Crystal	Symmetry	Functional	Result
K2MgHF3	Immm	r²SCAN + spin-orbit coupling	valence spin splitting 0.00 meV; valence spin splitting coefficient α 0.00 eV Å; conduction spin splitting 0.00 meV; conduction spin splitting coefficient α 0.00 eV Å
SrBiO2(NO3)	Cm	r²SCAN + spin-orbit coupling	valence spin splitting 0.00 meV; conduction spin splitting 0.00 meV
BaAgBiSe3	P2_1/m	r²SCAN + spin-orbit coupling	valence spin splitting 0.00 meV; valence spin splitting coefficient α 0.00 eV Å; conduction spin splitting 0.00 meV; conduction spin splitting coefficient α 0.00 eV Å
Rb2KZnBr5	I4/mcm	r²SCAN + spin-orbit coupling	valence spin splitting 0.00 meV; valence spin splitting coefficient α 0.00 eV Å; conduction spin splitting 0.00 meV; conduction spin splitting coefficient α 0.00 eV Å